Simulation summary

reaction SiO₂(g) + e⁻ → SiO⁺(g) + O(g) + 2e⁻
functional: CCSD(T)//ωB97X-D3(BJ)
remark: not checked against measurements
thermochemical threshold energy at 0 K: 15.90 eV

a-InGaZnO₄ with 6.9 OH/nm², reaction O-H* + O-ZnEt* → (O)2Zn* + C2H6 (later ligand exchange; following O-H* + ZnEt2 → O-ZnEt* + C2H6; the grafted Zn is bonded to two O of the surface), 1.16 nm² simulation cell
functional: HSE06-D3(BJ)//r²SCAN+rVV10
remark: not checked against measurements; one patch of a glass that a learned potential made
reaction energy (to the separated products, at the best site found): 1.21 eV

HCOOH* → HCO* + OH* on Rh(211)
functional: harmonic transition-state theory on optB88-vdW//rev-vdW-DF2
remark: the same calculation in rev-vdW-DF2 missed its lab check on barriers
log10 of the forward rate constant in s⁻¹ (200 °C): 5.5
log10 of the forward rate constant in s⁻¹ (300 °C): 6.6
log10 of the forward rate constant in s⁻¹ (400 °C): 7.3
log10 of the backward rate constant in s⁻¹ (300 °C, per site at unit coverages): 3.0
log10 of the reaction probability per collision from the gas (300 °C): -1.0

gas-phase ligand exchange WH2Cp2 + AlCl3 → WH2CpCl + AlCpCl2
functional: ωB97X-D3(BJ)
transition-state entropy at 298 K and 1 bar (relative to the separated reactants, singlet path, step 1 of 2): -184.5 J/(mol K)
zero-point contribution to the transition-state enthalpy (relative to the separated reactants, singlet path, step 1 of 2): 3.9 kJ/mol

bare (100) face of TiN, reaction Ta(NMe2)5 → C10H29N5Ta* + H* (by C-H scission, with the H going to the surface's N; Ta(NMe2)5 = pentakis(dimethylamido)tantalum), surface cell area 1.16 nm², p = 10 Pa
functional: transition-state theory on r²SCAN+rVV10
remark: this method missed its lab check on sticking probabilities; crowded by its periodic images; the product can fall back, so it assumes a further step that takes 1 s; with estimated vibrations
log10 of the net rate per site in s⁻¹, ignoring competing reactions (150 °C): -6.5
log10 of the net rate per site in s⁻¹, ignoring competing reactions (250 °C): -6.6
log10 of the net rate per site in s⁻¹, ignoring competing reactions (350 °C): -8.5
log10 of the net rate per site in s⁻¹, ignoring competing reactions (450 °C): -9.8

(111) slab in vacuum with 5 cation layers cleaved from bulk cubic HfO₂ (space group P4̄3m), after adsorption of 4 H₂O per 44 Å² on each of the two surfaces
functional: r²SCAN+rVV10
remark: not checked against measurements; the film left that phase as it relaxed, and what it became depends on the search; some molecules are loosely bound and turn easily; sensitive to the arrangement of H
spacing between cation layers 1 and 2 (counted from the face with the higher vacuum level): 3.089 Å
spacing between cation layers 2 and 3 (counted from the face with the higher vacuum level): 3.105 Å
spacing between cation layers 3 and 4 (counted from the face with the higher vacuum level): 3.112 Å
spacing between cation layers 4 and 5 (counted from the face with the higher vacuum level): 3.114 Å

2×1-reconstructed Si(001) with all other surface sites terminated by Cl, reaction Ge2H6(g) → Ge2H5* + H* (dissociative adsorption) at the two atoms of one dimer (bare Si and bare Si), computational cell spanning 2.36 nm^2
functional: r²SCAN+rVV10
zero-point correction to the activation barrier (from the adsorbed state): -0.04 eV
zero-point correction to the transition-state energy (relative to the separated reactants): -0.02 eV
zero-point correction to the adsorption energy before reaction: 0.02 eV
zero-point correction to the reaction energy (from the separated reactants to the product): 0.06 eV

bimolecular gas-phase addition step SiH₄ + WO₂Cl₂ → W(SiH₃O)(OH)Cl₂
functional: ωB97X-D3(BJ)
activation entropy at 298 K and 1 bar (from separated reactants, singlet path): -146.4 J/(mol K)
zero-point contribution to the activation enthalpy (from separated reactants, singlet path): 0.3 kJ/mol

3-atom Ir cluster on bare W-terminated WC(0001), adsorbed without reacting with the surface
functional: r²SCAN+rVV10
remark: this method missed its lab check
energy of the heaped or upright form less the flat-lying form: 3.63 eV

reaction Ru(C2H5)Cp(CO)2* + H* → RuCp(CO)2* + C2H6* on Ru(0001) precovered with 10.1 H per nm², periodic surface cell of 1.59 square nanometres
functional: harmonic transition-state theory on RPBE//rev-vdW-DF2
remark: the barrier may be too high, as the path starts above the reactants' lowest state; the search may have missed a lower arrangement of the layer; may be too fast, as any rise to the separated fragments isn't counted
log10 of the forward rate constant in s⁻¹ (200 °C, per site at unit coverages): 1.6
log10 of the forward rate constant in s⁻¹ (300 °C, per site at unit coverages): 3.6
log10 of the forward rate constant in s⁻¹ (400 °C, per site at unit coverages): 5.1

polar orthorhombic HfO₂ (space group 29) with cation-site Yb at 18.8% and compensating O vacancies on 4.69% of the O sublattice, fully relaxed, single Hf₂₆Yb₆O₆₁ SQS
functional: DFT (PBEsol)
remark: not checked against measurements; the polar phase is strongly distorted; a more distorted form of the stress-free polar phase is lower
Hill bulk modulus: 201 GPa
Hill shear modulus: 82 GPa

monoclinic (P21/c) HfO2 with Zr on 50% of the cation sites, with the dopants filling adjacent cation planes in turn, normal to the polar phase's b axis, stress-free, Hf16Zr16O64 cell
functional: DFT-LDA
remark: not checked against measurements
mean optical permittivity: 5.14

an isolated pair of neutral Y and Ba atoms, lowest electronic state found, positive if the Ba end is positive
functional: scalar-relativistic r²SCAN
dipole moment (2.4 Å apart): 4.28 D
dipole moment (2.6 Å apart): 4.36 D
dipole moment (2.8 Å apart): 4.72 D

intermetallic Ni₂Ga₃ (space group P3̄m1)
functional: RPBE
remark: not checked against measurements
product ρλ of resistivity and mean free path (constant mean free path, along a): 12.0 ×10⁻¹⁶ Ω m²
product ρλ of resistivity and mean free path (constant mean free path, along c): 19.2 ×10⁻¹⁶ Ω m²
product ρλ of resistivity and mean free path (constant mean free path, averaged over directions): 13.7 ×10⁻¹⁶ Ω m²

δ-TaN (space group Fm-3m), r2SCAN structure
functional: r²SCAN + spin-orbit coupling + Boltzmann transport with a constant relaxation time
remark: the same calculation in r2SCAN missed its lab check on Hall coefficients for a constant mean free path; the lattice has imaginary phonons at 295 K in one or more functionals
ordinary weak-field Hall coefficient at 295 K (negative if electron-like): -0.522 ×10⁻¹⁰ m³/C

bare Mo(110) vs. AlN(0001), surface Al atoms ¾ NH₂-capped and ¼ NH₃-capped, initial uptake of MoO2Cl2 after the inhibitor butylphosphonic acid (100 Pa; a full layer wherever it stays), at 10 Pa precursor
functional: transition-state theory on r²SCAN+rVV10 (no better than guessing on published processes)
remark: this method missed its lab check on sticking probabilities; first steps on ideal surfaces, not a film's selectivity; the limits are for a further step that takes 1 s or no time; this approach missed its lab check on selectivity
lower limit of log10 of the uptake rate on Mo(110) over that on AlN (250 °C): -21.7
upper limit of log10 of the uptake rate on Mo(110) over that on AlN (250 °C): -18.4